First-principles data

At the r2SCAN with semicore states level, an O atom (bonded to 2 Ga and 1 Zn at 1.84 to 1.90 Å) in amorphous Ga-Zn oxide (Ga:Zn = 2:1) (defect-free, quenched sample 4) (remark: such values missed their lab check; a learned potential made the glass) shows a ¹⁷O QCC (C_Q) of 4.01 MHz.
According to LAK on r2SCAN geometries, an O atom (bonded to 1 In and 3 Zn; to 4 Zn without the defect; 3.56 Å from the defect) at interstitial H (charge -1; as a hydroxyl; nearest metals Zn at 2.3 Å, Zn at 2.3 Å, Zn at 2.5 Å, Zn at 2.5 Å and In at 2.6 Å) in In-Zn-O in the amorphous phase (In:Zn at. ratio 1:5) (remark: such values missed their lab check; a learned potential made the glass; it may ionize in a larger cell; metals trap two of the electrons, and in HSE06 such forms are almost never as stable as charge +1) has a ¹⁷O QCC (C_Q) of 2.98 MHz.
At the HSE06 on r2SCAN geometries level, an O atom (bonded to 3 Ga; 3.76 Å from the defect) at interstitial H (charge +1; as a hydroxyl; nearest metals Ga at 2.5 Å, Ga at 2.6 Å, Ga at 3.1 Å, Ga at 3.4 Å and Ga at 3.5 Å) in Ga-Zn-O in the amorphous phase (Ga:Zn at. ratio 5:1) (remark: such values missed their lab check; a learned potential made the glass) shows a ¹⁷O QCC (C_Q) of 5.78 MHz.
At the LAK on r2SCAN geometries level, an O atom (bonded to 2 Ga and 1 Zn at 1.86 to 1.97 Å) in amorphous phase of In-Ga-Zn-O with 1:4:1 cation stoichiometry (defect-free, melt-quenched sample 3) (remark: such values missed their lab check; a learned potential made the glass; the sign means little, as η is near 1) shows a ¹⁷O QCC (C_Q) of -4.67 MHz.
According to LAK on r2SCAN geometries, an O atom (bonded to 2 Ga and 1 Zn; 2.99 Å from the defect) at interstitial H (charge +1; as a hydroxyl; nearest metals Zn at 2.4 Å, In at 2.5 Å, Zn at 2.6 Å, Ga at 2.8 Å and Zn at 3.5 Å) in amorphous phase of In-Ga-Zn-O with 1:3:2 cation stoichiometry (remark: such values missed their lab check; a learned potential made the glass) has a ¹⁷O QCC (C_Q) of 5.28 MHz.
According to HSE06 on r2SCAN geometries, an O atom (bonded to 1 In, 1 Ga and 1 Zn; 3.43 Å from the defect) at an O vacancy holding one H (charge -1; as H on metal; the missing O was bonded to 2 Ga and 2 Zn; nearest metals Ga at 1.6 Å, Zn at 1.7 Å, Zn at 2.0 Å, Ga at 2.5 Å and Zn at 3.4 Å) in a-InGaZnO₄ model prepared by cooling at 3 K/ps (remark: such values missed their lab check; a learned potential made the glass; it may ionize in a larger cell; metals trap two of the electrons, and in HSE06 such forms are almost never as stable as charge +1) has a ¹⁷O QCC (C_Q) of 5.74 MHz.
According to LAK on r2SCAN geometries, an O atom (bonded to 1 In, 1 Ga and 1 Zn; 2.91 Å from the defect) at an O vacancy holding one H (charge -1; as H on metal; the missing O was bonded to 1 In and 3 Zn; nearest metals Zn at 1.7 Å, Zn at 1.9 Å, In at 2.0 Å, Zn at 2.1 Å and Zn at 3.3 Å) in amorphous phase of In-Ga-Zn-O with 3:1:2 cation stoichiometry (remark: such values missed their lab check; a learned potential made the glass; it may ionize in a larger cell; metals trap two of the electrons, and in HSE06 such forms are almost never as stable as charge +1) has a ¹⁷O QCC (C_Q) of 5.46 MHz.
According to HSE06 on r2SCAN geometries, an O atom (bonded to 3 In; 2.75 Å from the defect) at interstitial H (charge -1; as a hydroxyl; nearest metals Zn at 2.6 Å, In at 2.6 Å, In at 2.7 Å, In at 2.8 Å and In at 2.8 Å) in In-Zn-O in the amorphous phase (In:Zn at. ratio 5:1) (remark: such values missed their lab check; a learned potential made the glass; it may ionize in a larger cell; metals trap two of the electrons, and in HSE06 such forms are almost never as stable as charge +1; includes a lasting rearrangement of the glass) has a ¹⁷O QCC (C_Q) of 4.41 MHz.
At the HSE06 on r2SCAN geometries level, an O atom (bonded to 3 Ga; to 4 Ga without the defect; 2.50 Å from the defect) at interstitial H (charge -1; as a hydroxyl; nearest metals Ga at 2.5 Å, Ga at 2.5 Å, Ga at 2.6 Å, Ga at 2.6 Å and Ga at 3.0 Å) in In-Ga-O in the amorphous phase (In:Ga at. ratio 1:5) (remark: such values missed their lab check; a learned potential made the glass; metals trap two of the electrons, and in HSE06 such forms are almost never as stable as charge +1) shows a ¹⁷O QCC (C_Q) of 4.67 MHz.
At the HSE06 on r2SCAN geometries level, an O atom (bonded to 1 In and 3 Zn; 2.79 Å from the defect) at an O vacancy holding one H (charge -1; as H on metal; the missing O was bonded to 2 In and 1 Zn; nearest metals Zn at 1.9 Å, In at 2.1 Å, In at 2.2 Å, Zn at 2.6 Å and Zn at 2.9 Å) in amorphous In-Zn oxide (In:Zn = 1:3) (remark: such values missed their lab check; a learned potential made the glass; it may ionize in a larger cell; metals trap two of the electrons, and in HSE06 such forms are almost never as stable as charge +1) shows a ¹⁷O QCC (C_Q) of 3.08 MHz.
At the HSE06 on r2SCAN geometries level, an O atom (bonded to 2 In, 1 Ga and 1 Zn; 3.66 Å from the defect) at an O vacancy with two H 2.1 and 4.1 Å away (charge +2; as one H on metal and a hydroxyl; the missing O was bonded to 1 In and 2 Ga; the metals nearest to the vacant site are Ga at 2.4 Å, In at 2.5 Å, Ga at 2.6 Å, In at 3.2 Å and In at 3.3 Å) in amorphous In-Ga-Zn oxide (In:Ga:Zn = 3:2:1) (remark: such values missed their lab check; a learned potential made the glass) shows a ¹⁷O QCC (C_Q) of 3.05 MHz.
At the r2SCAN meta-GGA level, an O atom (bonded to 3 Ga; 4.00 Å from the defect) at an O vacancy holding one H (charge -1; as H on metal; the missing O was bonded to 3 Ga; nearest metals Ga at 1.4 Å, Ga at 1.7 Å, Ga at 2.1 Å, Ga at 3.1 Å and Ga at 3.5 Å) in Ga₂O₃ in the amorphous state (remark: such values missed their lab check; a learned potential made the glass; metals trap two of the electrons) shows a ¹⁷O QCC (C_Q) of 5.47 MHz and an EFG asymmetry parameter η of 0.28.